DFT results

scalar-relativistic CCSD(T) gives a two-atom system of uncharged H and Os in free space (lowest electronic state obtained, classical binary collision, repulsive part of the potential only, energy in the centre-of-mass frame) (remark: not checked against measurements) a momentum-transport cross section for collisions at 100 eV of 1.18 Å² and a momentum-transport cross section for collisions at 300 eV of 0.588 Å².
scalar-relativistic Hartree-Fock predicts that a two-atom system of uncharged Br and I in free space (lowest electronic state obtained, classical binary collision, repulsive part of the potential only, energy in the centre-of-mass frame) (remark: not checked against measurements) has a momentum-transport cross section for collisions at 100 eV of 5.44 Å², a momentum-transport cross section for collisions at 300 eV of 3.34 Å², a momentum-transport cross section for collisions at 1000 eV of 1.82 Å² and a momentum-transport cross section for collisions at 3000 eV of 0.947 Å².
scalar-relativistic MP2 predicts that an isolated pair of neutral Co and Rh atoms (lowest electronic state found, classical scattering by the repulsive part of the potential, by centre-of-mass energy) (remark: not checked against measurements; less sure, as one determinant describes the pair poorly; far from CCSD(T), as second order isn't enough) has a momentum-transport cross section for collisions at 100 eV of 3.69 Å², a momentum-transport cross section for collisions at 300 eV of 2.41 Å², a momentum-transport cross section for collisions at 1000 eV of 1.38 Å² and a momentum-transport cross section for collisions at 3000 eV of 0.750 Å².
scalar-relativistic r²SCAN predicts that a two-atom system of uncharged Rb and Sr in free space (lowest electronic state obtained, classical binary collision, repulsive part of the potential only, energy in the centre-of-mass frame) (remark: not checked against measurements) has a momentum-transport cross section for collisions at 100 eV of 5.33 Å², a momentum-transport cross section for collisions at 300 eV of 3.11 Å², a momentum-transport cross section for collisions at 1000 eV of 1.57 Å² and a momentum-transport cross section for collisions at 3000 eV of 0.822 Å².
scalar-relativistic ωB97M-V predicts that a two-atom system of uncharged Na and Xe in free space (lowest electronic state obtained, classical binary collision, repulsive part of the potential only, energy in the centre-of-mass frame) (remark: not checked against measurements; the basis may hold a barely bound electron too tightly) has a momentum-transport cross section for collisions at 3000 eV of 0.526 Å².
scalar-relativistic ωB97M-V predicts that a two-atom system of uncharged Ca and Nb in free space (lowest electronic state obtained, classical binary collision, repulsive part of the potential only, energy in the centre-of-mass frame) (remark: not checked against measurements) has a momentum-transport cross section for collisions at 100 eV of 4.08 Å², a momentum-transport cross section for collisions at 300 eV of 2.48 Å², a momentum-transport cross section for collisions at 1000 eV of 1.30 Å² and a momentum-transport cross section for collisions at 3000 eV of 0.629 Å².
scalar-relativistic CCSD(T) predicts that a two-atom system of uncharged As and Os in free space (lowest electronic state obtained, classical binary collision, repulsive part of the potential only, energy in the centre-of-mass frame) (remark: not checked against measurements) has a momentum-transport cross section for collisions at 100 eV of 4.71 Å², a momentum-transport cross section for collisions at 300 eV of 3.06 Å² and a momentum-transport cross section for collisions at 1000 eV of 1.73 Å².
scalar-relativistic r²SCAN predicts that a two-atom system of uncharged As and Pd in free space (lowest electronic state obtained, classical binary collision, repulsive part of the potential only, energy in the centre-of-mass frame) (remark: not checked against measurements) has a momentum-transport cross section for collisions at 100 eV of 4.38 Å², a momentum-transport cross section for collisions at 300 eV of 2.87 Å², a momentum-transport cross section for collisions at 1000 eV of 1.57 Å² and a momentum-transport cross section for collisions at 3000 eV of 0.832 Å².
scalar-relativistic LDA predicts that a two-atom system of uncharged Sc and In in free space (lowest electronic state obtained, classical binary collision, repulsive part of the potential only, energy in the centre-of-mass frame) (remark: not checked against measurements) has a momentum-transport cross section for collisions at 100 eV of 4.45 Å², a momentum-transport cross section for collisions at 300 eV of 2.64 Å², a momentum-transport cross section for collisions at 1000 eV of 1.40 Å² and a momentum-transport cross section for collisions at 3000 eV of 0.711 Å².
scalar-relativistic PBE0 predicts that an isolated pair of neutral H and Zr atoms (lowest electronic state found, classical scattering by the repulsive part of the potential, by centre-of-mass energy) (remark: not checked against measurements) has a momentum-transport cross section for collisions at 100 eV of 1.11 Å², a momentum-transport cross section for collisions at 300 eV of 0.500 Å², a momentum-transport cross section for collisions at 1000 eV of 0.164 Å² and a momentum-transport cross section for collisions at 3000 eV of 0.0518 Å².
scalar-relativistic LDA predicts that a two-atom system of uncharged Hg and Bi in free space (lowest electronic state obtained, classical binary collision, repulsive part of the potential only, energy in the centre-of-mass frame) (remark: not checked against measurements) has a momentum-transport cross section for collisions at 100 eV of 6.26 Å², a momentum-transport cross section for collisions at 300 eV of 4.22 Å², a momentum-transport cross section for collisions at 1000 eV of 2.50 Å² and a momentum-transport cross section for collisions at 3000 eV of 1.44 Å².
scalar-relativistic LDA gives a two-atom system of uncharged Li and I in free space (lowest electronic state obtained, classical binary collision, repulsive part of the potential only, energy in the centre-of-mass frame) (remark: not checked against measurements) a momentum-transport cross section for collisions at 100 eV of 2.31 Å², a momentum-transport cross section for collisions at 300 eV of 1.22 Å², a momentum-transport cross section for collisions at 1000 eV of 0.509 Å² and a momentum-transport cross section for collisions at 3000 eV of 0.202 Å².
scalar-relativistic ωB97M-V predicts that a two-atom system of uncharged N and Zr in free space (lowest electronic state obtained, classical binary collision, repulsive part of the potential only, energy in the centre-of-mass frame) (remark: not checked against measurements) has a momentum-transport cross section for collisions at 100 eV of 2.49 Å², a momentum-transport cross section for collisions at 300 eV of 1.53 Å², a momentum-transport cross section for collisions at 1000 eV of 0.730 Å² and a momentum-transport cross section for collisions at 3000 eV of 0.322 Å².
scalar-relativistic r²SCAN gives an isolated pair of neutral N and Re atoms (lowest electronic state found, classical scattering by the repulsive part of the potential, by centre-of-mass energy) (remark: not checked against measurements) a momentum-transport cross section for collisions at 100 eV of 2.63 Å², a momentum-transport cross section for collisions at 300 eV of 1.66 Å², a momentum-transport cross section for collisions at 1000 eV of 0.862 Å² and a momentum-transport cross section for collisions at 3000 eV of 0.413 Å².
scalar-relativistic r²SCAN predicts that a two-atom system of uncharged Cd and Ta in free space (lowest electronic state obtained, classical binary collision, repulsive part of the potential only, energy in the centre-of-mass frame) (remark: not checked against measurements) has a momentum-transport cross section for collisions at 100 eV of 5.29 Å², a momentum-transport cross section for collisions at 300 eV of 3.42 Å², a momentum-transport cross section for collisions at 1000 eV of 2.00 Å² and a momentum-transport cross section for collisions at 3000 eV of 1.13 Å².
scalar-relativistic r²SCAN predicts that a two-atom system of uncharged Mn and Te in free space (lowest electronic state obtained, classical binary collision, repulsive part of the potential only, energy in the centre-of-mass frame) (remark: not checked against measurements) has a momentum-transport cross section for collisions at 100 eV of 4.57 Å², a momentum-transport cross section for collisions at 300 eV of 2.84 Å², a momentum-transport cross section for collisions at 1000 eV of 1.49 Å² and a momentum-transport cross section for collisions at 3000 eV of 0.782 Å².
scalar-relativistic LDA gives an isolated pair of neutral Y and Pd atoms (lowest electronic state found, classical scattering by the repulsive part of the potential, by centre-of-mass energy) (remark: not checked against measurements) a momentum-transport cross section for collisions at 100 eV of 4.54 Å², a momentum-transport cross section for collisions at 300 eV of 3.01 Å², a momentum-transport cross section for collisions at 1000 eV of 1.75 Å² and a momentum-transport cross section for collisions at 3000 eV of 0.925 Å².
scalar-relativistic CCSD(T) predicts that a two-atom system of uncharged H and Ba in free space (lowest electronic state obtained, classical binary collision, repulsive part of the potential only, energy in the centre-of-mass frame) (remark: not checked against measurements; less sure, as one determinant describes the pair poorly) has a momentum-transport cross section for collisions at 1000 eV of 0.225 Å² and a momentum-transport cross section for collisions at 3000 eV of 0.0729 Å².
scalar-relativistic ωB97M-V gives an isolated pair of neutral Rh and Te atoms (lowest electronic state found, classical scattering by the repulsive part of the potential, by centre-of-mass energy) (remark: not checked against measurements) a momentum-transport cross section for collisions at 100 eV of 5.33 Å², a momentum-transport cross section for collisions at 300 eV of 3.50 Å², a momentum-transport cross section for collisions at 1000 eV of 1.96 Å² and a momentum-transport cross section for collisions at 3000 eV of 1.07 Å².
scalar-relativistic PBE0 predicts that a two-atom system of uncharged Si and I in free space (lowest electronic state obtained, classical binary collision, repulsive part of the potential only, energy in the centre-of-mass frame) (remark: not checked against measurements) has a momentum-transport cross section for collisions at 100 eV of 4.38 Å², a momentum-transport cross section for collisions at 300 eV of 2.52 Å², a momentum-transport cross section for collisions at 1000 eV of 1.28 Å² and a momentum-transport cross section for collisions at 3000 eV of 0.603 Å².
scalar-relativistic r²SCAN predicts that a two-atom system of uncharged P and Bi in free space (lowest electronic state obtained, classical binary collision, repulsive part of the potential only, energy in the centre-of-mass frame) (remark: not checked against measurements) has a momentum-transport cross section for collisions at 100 eV of 4.52 Å², a momentum-transport cross section for collisions at 300 eV of 2.75 Å², a momentum-transport cross section for collisions at 1000 eV of 1.46 Å² and a momentum-transport cross section for collisions at 3000 eV of 0.735 Å².
scalar-relativistic LDA predicts that a two-atom system of uncharged Se and Os in free space (lowest electronic state obtained, classical binary collision, repulsive part of the potential only, energy in the centre-of-mass frame) (remark: not checked against measurements) has a momentum-transport cross section for collisions at 100 eV of 4.64 Å², a momentum-transport cross section for collisions at 300 eV of 3.09 Å², a momentum-transport cross section for collisions at 1000 eV of 1.75 Å² and a momentum-transport cross section for collisions at 3000 eV of 0.980 Å².
scalar-relativistic LDA predicts that a two-atom system of uncharged He and Ni in free space (lowest electronic state obtained, classical binary collision, repulsive part of the potential only, energy in the centre-of-mass frame) (remark: not checked against measurements) has a momentum-transport cross section for collisions at 100 eV of 1.10 Å², a momentum-transport cross section for collisions at 300 eV of 0.545 Å², a momentum-transport cross section for collisions at 1000 eV of 0.222 Å² and a momentum-transport cross section for collisions at 3000 eV of 0.0792 Å².
scalar-relativistic ωB97M-V gives a two-atom system of uncharged Ar and Os in free space (lowest electronic state obtained, classical binary collision, repulsive part of the potential only, energy in the centre-of-mass frame) (remark: not checked against measurements) a momentum-transport cross section for collisions at 100 eV of 4.19 Å², a momentum-transport cross section for collisions at 300 eV of 2.63 Å², a momentum-transport cross section for collisions at 1000 eV of 1.43 Å² and a momentum-transport cross section for collisions at 3000 eV of 0.741 Å².
scalar-relativistic ωB97M-V predicts that a two-atom system of uncharged Ca and Xe in free space (lowest electronic state obtained, classical binary collision, repulsive part of the potential only, energy in the centre-of-mass frame) (remark: not checked against measurements) has a momentum-transport cross section for collisions at 100 eV of 5.34 Å², a momentum-transport cross section for collisions at 300 eV of 3.06 Å², a momentum-transport cross section for collisions at 1000 eV of 1.49 Å² and a momentum-transport cross section for collisions at 3000 eV of 0.734 Å².
scalar-relativistic PBE0 gives a two-atom system of uncharged Ar and Mn in free space (lowest electronic state obtained, classical binary collision, repulsive part of the potential only, energy in the centre-of-mass frame) (remark: not checked against measurements) a momentum-transport cross section for collisions at 100 eV of 3.22 Å², a momentum-transport cross section for collisions at 300 eV of 1.85 Å², a momentum-transport cross section for collisions at 1000 eV of 0.945 Å² and a momentum-transport cross section for collisions at 3000 eV of 0.441 Å².
scalar-relativistic r²SCAN gives a two-atom system of uncharged Be and S in free space (lowest electronic state obtained, classical binary collision, repulsive part of the potential only, energy in the centre-of-mass frame) (remark: not checked against measurements) a momentum-transport cross section for collisions at 100 eV of 1.67 Å², a momentum-transport cross section for collisions at 300 eV of 0.791 Å², a momentum-transport cross section for collisions at 1000 eV of 0.311 Å² and a momentum-transport cross section for collisions at 3000 eV of 0.104 Å².
scalar-relativistic ωB97M-V predicts that a two-atom system of uncharged Te and Xe in free space (lowest electronic state obtained, classical binary collision, repulsive part of the potential only, energy in the centre-of-mass frame) (remark: not checked against measurements) has a momentum-transport cross section for collisions at 100 eV of 6.35 Å², a momentum-transport cross section for collisions at 300 eV of 3.94 Å², a momentum-transport cross section for collisions at 1000 eV of 2.18 Å² and a momentum-transport cross section for collisions at 3000 eV of 1.15 Å².
scalar-relativistic CCSD(T) predicts that a two-atom system of uncharged Ge and Os in free space (lowest electronic state obtained, classical binary collision, repulsive part of the potential only, energy in the centre-of-mass frame) (remark: not checked against measurements; less sure, as one determinant describes the pair poorly) has a momentum-transport cross section for collisions at 100 eV of 4.59 Å².
scalar-relativistic r²SCAN predicts that a two-atom system of uncharged Ar and Se in free space (lowest electronic state obtained, classical binary collision, repulsive part of the potential only, energy in the centre-of-mass frame) (remark: not checked against measurements) has a momentum-transport cross section for collisions at 100 eV of 3.91 Å², a momentum-transport cross section for collisions at 300 eV of 2.30 Å², a momentum-transport cross section for collisions at 1000 eV of 1.11 Å² and a momentum-transport cross section for collisions at 3000 eV of 0.539 Å².
scalar-relativistic ωB97M-V gives an isolated pair of neutral Ne and Mn atoms (lowest electronic state found, classical scattering by the repulsive part of the potential, by centre-of-mass energy) (remark: not checked against measurements) a momentum-transport cross section for collisions at 100 eV of 2.59 Å², a momentum-transport cross section for collisions at 300 eV of 1.38 Å², a momentum-transport cross section for collisions at 1000 eV of 0.657 Å² and a momentum-transport cross section for collisions at 3000 eV of 0.296 Å².
scalar-relativistic LDA gives a two-atom system of uncharged Fe and Sn in free space (lowest electronic state obtained, classical binary collision, repulsive part of the potential only, energy in the centre-of-mass frame) (remark: not checked against measurements) a momentum-transport cross section for collisions at 100 eV of 4.33 Å², a momentum-transport cross section for collisions at 300 eV of 2.73 Å², a momentum-transport cross section for collisions at 1000 eV of 1.45 Å² and a momentum-transport cross section for collisions at 3000 eV of 0.776 Å².